Calculated properties

Task: estimate the HSE result for ZnAgSrSi2 (I-4m2).
Answer: density of states N(E) averaged over approximately E_F ± 0.2 eV 0.191 states/eV per atom

Q: What does PBEsol+D3(BJ) give for a (010)-oriented surface of SnHgS (P21/m) (11.9 Å thick) (remark: doubtful: it includes the strain energy of another functional's geometry)?
A: The surface energy σ is 0.65 J/m².

Task: estimate the BEEF-vdW result for Sn2Pd3S2 (I213).
Answer: density of states N(E) averaged over approximately E_F ± 0.4 eV 0.356 states/eV per atom

Task: estimate the r²SCAN result for a (100)-oriented surface of SnPd2La2 (P4/mbm) (11.7 Å thick).
Answer: density of states N(E) averaged over approximately E_F ± 0.2 eV 0.526 states/eV per atom

Q: What does DFT-LDA give for CsHgFCl2 (P21/m) (remark: doubtful: it includes the strain energy of another functional's geometry)?
A: The formation energy from the elements is -1.66 eV/atom.

Task: estimate the r²SCAN result for a neutral native gallium interstitial in Ga4AgBa2Ge3 (P-4m2) (30-atom host supercell).
Answer: displacement d_max of the most displaced host atom 2.434 Å

Task: estimate the HSE result for the (100) surface of Sr2ZnSb2 (Cmc21) (9.2 Å film).
Answer: EA 2.88 eV

Q: What does r²SCAN give for Al2CoRh (Fm-3m)?
A: The density of states N(E) averaged over approximately E_F ± 0.4 eV is 0.366 states/eV per atom.

Q: What does N12-SX give for a carbon atom occupying a phosphorus lattice site in a sheet of CaPS3 (1 out of 6) (remark: doubtful: the cell's symmetry or starting geometry may have kept it from a lower structure)?
A: The ionization potential (IP) is 7.30 eV.

Q: What does GGA-PBEsol give for ordered Zr0.5Ti0.5NbSi4 (C222)?
A: The calculated E_g is 0.00 eV.

Task: estimate the PET-OMat-S (machine-learned potential) result for Zr2Ta6Rh (Immm).
Answer: G_Hill 30.59 GPa, VRH-averaged elastic modulus E 86.22 GPa, highest zone-center phonon frequency of the computed cell 176.8 cm-1, mixing energy relative to Zr8Rh and Ta8Rh in the I4/mmm structure 103.1 meV/atom, ν_H 0.409 and aggregate compressional wave velocity V_P 3.829 km s⁻¹

Q: What does HSE give for a (10-10)-oriented surface of Rh3Y2Si (P63/mmc) (14.2 Å thick)?
A: The work function φ is 3.12 eV.

Task: estimate the DFT-LDA result for a neutral Mg vacancy in SrMg2WN4 (Pmn21) (32-atom cell, from the pure elements) (remark: doubtful: it includes the strain energy of another functional's geometry).
Answer: formation energy 6.41 eV

Q: What does BEEF-vdW give for a (100)-oriented surface of In5Ge (Cmmm) (10.6 Å thick)?
A: The work function φ is 3.99 eV.

Task: estimate the mBEEF result for Sc8C2N3 (C2/m) (remark: doubtful: it includes the strain energy of another functional's geometry).
Answer: formation energy from the elements -1.21 eV/atom

Task: estimate the PET-OMat-S (machine-learned potential) result for Cd substituting for Mn in TiMoMn4 (F-43m) (1 in 16).
Answer: substitution energy 2.30 eV

Task: estimate the r²SCAN result for a (100)-oriented surface of Zn3Cu2Sc2 (C2/m) (4.2 Å thick).
Answer: average nearest-neighbor distance ⟨d_NN⟩ 2.487 Å, extent of the slab's atomic coordinates along the surface normal 2.377 Å and minimum atomic pair distance r_min 2.471 Å

Q: What does r²SCAN give for the (010) surface of Zr3MoRu2Si3 (Amm2) (11.8 Å film)?
A: The density of states N(E) averaged over approximately E_F ± 0.2 eV is 0.579 states/eV per atom.

Q: What does GGA-PBEsol give for a palladium atom occupying a titanium lattice site in InTi2N MAX phase (1 out of 16)?
A: The substitution energy is 2.33 eV.

Q: What does r²SCAN+D3(BJ) give for an atomically thin sheet of SbSeO (C2) (layer count 4)?
A: The electron effective mass m* is 0.57 m_0.

Q: What does BEEF-vdW give for a (100)-oriented surface of PtRb2Te2 (Immm) (6.0 Å thick) (remark: doubtful: it includes the strain energy of another functional's geometry)?
A: The surface energy σ is 0.58 J/m².

Q: What does r²SCAN+rVV10 give for a (010)-oriented surface of ferrous pyrophosphate (P21/c) (14.7 Å thick)?
A: The EA is 3.53 eV.

Q: What does HSE give for a (100)-oriented surface of SnNi3Pt4 (I4/mmm) (7.8 Å thick) (remark: doubtful: it includes the strain energy of another functional's geometry)?
A: The surface energy σ is 1.63 J/m².

Task: estimate the DFT-LDA result for TiSTe (R-3m) (remark: doubtful: it includes the strain energy of another functional's geometry).
Answer: formation energy from the elements -1.09 eV/atom

Q: What does r²SCAN give for a (110)-oriented surface of ordered Mg1.5Zn1.5Ga (Cmcm) (7.7 Å thick)?
A: The density of states N(E) averaged over approximately E_F ± 0.2 eV is 0.358 states/eV per atom.

Q: What does HSE give for a neutral Si vacancy in RuPd5GeSi2 (Amm2) (36-atom cell, from the pure elements) (remark: doubtful: it includes the strain energy of another functional's geometry)?
A: The formation energy is 3.02 eV.

Q: What does SOGGA give for ordered Hf1.5Ti0.5Pd (P4mm)?
A: The calculated E_g is 0.00 eV.

Q: What does GGA-PBEsol give for Ba5Ag (P4/mmm)?
A: The density of states N(E) averaged over approximately E_F ± 0.4 eV is 1.378 states/eV per atom.

Q: What does GGA-PBEsol give for Ga2Mn2Si (P-3m1)?
A: The softest optical mode frequency at q = 0 (negative if unstable) is 46.82 cm-1.

Task: estimate the GGA-PBEsol result for CrWN2 (R3m) (remark: not the ground state).
Answer: density of states N(E) averaged over approximately E_F ± 0.2 eV 0.745 states/eV per atom, mean Fermi velocity ⟨v_F⟩ 2.523 10⁵ m/s, spin polarization P close to the Fermi level 37.40 % and highest spin moment of any atom 1.232 μ_B

Task: estimate the GGA-PBEsol result for trimanganese silicide (Pmmn) (remark: doubtful).
Answer: compression modulus 179 GPa

Q: What does BLYP give for the (11-20) surface of AlB2-type TaB2 (P6/mmm) (7.7 Å film)?
A: The density of states N(E) averaged over approximately E_F ± 0.2 eV is 0.237 states/eV per atom.